With harmonic transition-state theory on RPBE//rev-vdW-DF2, we obtain for the reaction Al(CH3CH(CH2)CH3)(Cp)* → Al(Cp)* + CH3CH(CH2)CH3* on Al-terminated γ-TiAl(110) (remark: no saddle, as the path falls straight to the products) a log10 of the forward rate constant in s⁻¹ at 200 °C of 13.0, a log10 of the forward rate constant in s⁻¹ at 300 °C of 13.1, a log10 of the forward rate constant in s⁻¹ at 400 °C of 13.0 and a log10(k_rev/s⁻¹) at 300 °C, per site at unit coverages of 9.2.
With rev-vdW-DF2, we obtain for Mo(CO)₂(NO)(a) → Mo(CO)(NO)(a) + CO(a) on the molybdenum (321) surface (remark: this method missed its lab check; the saddle has no imaginary mode on a rigid slab) a forward barrier E_a,fwd, referenced to the adsorbed reactant of 0.54 eV.
With transition-state theory on rev-vdW-DF2//r²SCAN+rVV10, we obtain for the etch step (*N)2(*NH)SiF + HCOOH(g) → (*N)2SiF(OCHO)···*NH2 (HCOOH adding across the Si-N back bond (to *NH)) on β-Si₃N₄(0001) with 6.0 × 10^14 cm⁻² NH₂ and 6.0 × 10^14 cm⁻² NH (1.50 nm² cell) (remark: r2SCAN+rVV10 missed its lab check on barriers; a lower path may exist) a log10 of the gas-surface reaction rate per open site in s⁻¹ at 1 Torr and 25 °C, gas phase as the initial state of -8.3, a log10 of the gas-surface reaction rate per open site in s⁻¹ at 1 Torr and 250 °C, gas phase as the initial state of -4.7, a log10 of the gas-surface reaction rate per open site in s⁻¹ at 1 Torr and 600 °C, gas phase as the initial state of -2.6, a log10 of the first-order rate constant in s⁻¹ for reaction of the adsorbed reactant at 25 °C of -6.9, a log10 of the first-order rate constant in s⁻¹ for reaction of the adsorbed reactant at 250 °C of 1.0 and a log10 of the first-order rate constant in s⁻¹ for reaction of the adsorbed reactant at 600 °C of 5.2.
Calculations on Cl atom elimination from HfF₂Cl₂ upon gas-phase electron capture to leave the HfF₂Cl⁻ anion with CCSD(T)//ωB97X-D3(BJ) (remark: not checked against measurements) yield a thermochemical threshold E_th(0 K) of 3.87 eV.
With r²SCAN with semicore states, we obtain for an O atom (bonded to 3 Ga at 1.84 to 1.94 Å) in amorphous InGaZnO4 of low density (5.24 g/cm³) (defect-free, quenched sample 2) (remark: such values missed their lab check; a learned potential made the glass) a ¹⁷O quadrupolar coupling constant C_Q of 4.11 MHz.
With r²SCAN+rVV10, we obtain for polar orthorhombic (Pca21) Hf₀.₅Zr₀.₅O₂ ((001) film at +1% biaxial strain, one quasi-random Hf16Zr16O64 cell, single domain, axis 1 the long one and 3 along the polarization as counted from fluorite) (remark: not checked against measurements) an elastic constant C11 of 344 GPa, an elastic constant C22 of 394 GPa, an elastic constant C33 of 374 GPa, an elastic constant C23 of 121 GPa, an elastic constant C13 of 97 GPa and an elastic constant C12 of 122 GPa.
With HSE06 on r²SCAN+rVV10 geometries, we obtain for the 6-cation-layer unsupported (112) slab of anatase TiO₂ (space group I41/amd) (with 3 H2O taken up on each face per 29 Å² cell) (remark: not checked against measurements; some molecules are loosely bound and turn easily; sensitive to the arrangement of H; the k-mesh can miss a band edge) an IP (average of both sides) of 7.83 eV, an E_vac − E_CBM averaged over both faces of 3.99 eV and a calculated E_gap (counting any surface states) of 3.84 eV.
Calculations on a substrate-free layer, 0.62 nm thick, parallel to the (111) plane of nickel disilicide [Fm3̄m, #225] (6 atomic layers, both faces Si-terminated and cut 0.78 Å above the next Ni layer, with 8 N atoms/nm² adsorbed in an ordered layer on the top face, 300 K, current along [1-21]) with RPBE on rescaled r²SCAN geometries (remark: not checked against measurements) yield a width-normalized ballistic conductance at ΔE_F = -0.2 eV of 4.97 G₀/nm, a width-normalized ballistic conductance at ΔE_F = -0.1 eV of 4.68 G₀/nm, a width-normalized ballistic conductance at ΔE_F = +0.1 eV of 4.15 G₀/nm and a width-normalized ballistic conductance at ΔE_F = +0.2 eV of 3.97 G₀/nm.